crystal & symmetry & system & theory & remark & result \\
\hline
W2NiB2 & Immm & r2SCAN structure, axes a < b < c & r2SCAN+SOC + Boltzmann transport with a constant relaxation time & the same calculation in r2SCAN missed its lab check on Hall coefficients for a constant mean free path & ordinary weak-field Hall coefficient at 295 K (negative if electron-like) (field along a) -12.7 ×10⁻¹⁰ m³/C; ordinary weak-field Hall coefficient at 295 K (negative if electron-like) (field along b) -10.4 ×10⁻¹⁰ m³/C; ordinary weak-field Hall coefficient at 295 K (negative if electron-like) (field along c) 9.69 ×10⁻¹⁰ m³/C; ordinary weak-field Hall coefficient at 295 K (negative if electron-like) (averaged over directions) -4.46 ×10⁻¹⁰ m³/C \\
trigonal Li1 Se2 Zr1 & P-3m1 & r2SCAN structure & LAK + Boltzmann transport with a constant relaxation time & the same calculation in r2SCAN missed its lab check on Hall coefficients for a constant mean free path; the lattice has imaginary phonons at 295 K in one or more functionals; so anisotropic that a polycrystal's value can lie far from the mean & ordinary weak-field Hall coefficient at 295 K (negative if electron-like) (field along a) -0.596 ×10⁻¹⁰ m³/C; ordinary weak-field Hall coefficient at 295 K (negative if electron-like) (field along c) -2.76 ×10⁻¹⁰ m³/C; ordinary weak-field Hall coefficient at 295 K (negative if electron-like) (averaged over directions) -1.32 ×10⁻¹⁰ m³/C \\
cubic Ir1 La4 Mg1 & F-43m & r2SCAN structure & PBEsol + Boltzmann transport with a constant relaxation time & the same calculation in r2SCAN missed its lab check on Hall coefficients for a constant mean free path & ordinary weak-field Hall coefficient at 295 K (negative if electron-like) -9.58 ×10⁻¹⁰ m³/C \\
cubic Al12 Mo1 & Im-3 & r2SCAN structure & LAK + Boltzmann transport with a constant mean free path & the same calculation in r2SCAN missed its lab check & ordinary weak-field Hall coefficient at 295 K (negative if electron-like) -4.95 ×10⁻¹⁰ m³/C \\
tetragonal divanadium hydride & I4$_{1}$/amd & r2SCAN structure & r2SCAN + Boltzmann transport with a constant relaxation time & this method missed its lab check on Hall coefficients for a constant mean free path & ordinary weak-field Hall coefficient at 295 K (negative if electron-like) (field along a) 1.78 ×10⁻¹⁰ m³/C; ordinary weak-field Hall coefficient at 295 K (negative if electron-like) (field along c) 1.02 ×10⁻¹⁰ m³/C; ordinary weak-field Hall coefficient at 295 K (negative if electron-like) (averaged over directions) 1.53 ×10⁻¹⁰ m³/C \\
monoclinic Al3 Si2 Y2 & C2/m & r2SCAN structure, axes b < c < a & PBEsol + Boltzmann transport with a constant mean free path & the same calculation in r2SCAN missed its lab check & ordinary weak-field Hall coefficient at 295 K (negative if electron-like) (averaged over directions) 4.92 ×10⁻¹⁰ m³/C \\
RhSe2 & Pnma & r2SCAN structure, axes b < c < a & r2SCAN+SOC + Boltzmann transport with a constant relaxation time & the same calculation in r2SCAN missed its lab check on Hall coefficients for a constant mean free path; it has a gap, or nearly one, in some functional, so may be no metal & ordinary weak-field Hall coefficient at 295 K (negative if electron-like) (field along a) -47.0 ×10⁻¹⁰ m³/C; ordinary weak-field Hall coefficient at 295 K (negative if electron-like) (field along b) -113 ×10⁻¹⁰ m³/C; ordinary weak-field Hall coefficient at 295 K (negative if electron-like) (field along c) -78.4 ×10⁻¹⁰ m³/C; ordinary weak-field Hall coefficient at 295 K (negative if electron-like) (averaged over directions) -79.5 ×10⁻¹⁰ m³/C \\
tetragonal Ni4 P2 Y1 & P4$_{2}$/mnm & r2SCAN structure & LAK + Boltzmann transport with a constant relaxation time & the same calculation in r2SCAN missed its lab check on Hall coefficients for a constant mean free path & ordinary weak-field Hall coefficient at 295 K (negative if electron-like) (field along a) 2.81 ×10⁻¹⁰ m³/C; ordinary weak-field Hall coefficient at 295 K (negative if electron-like) (field along c) 8.68 ×10⁻¹⁰ m³/C; ordinary weak-field Hall coefficient at 295 K (negative if electron-like) (averaged over directions) 4.76 ×10⁻¹⁰ m³/C \\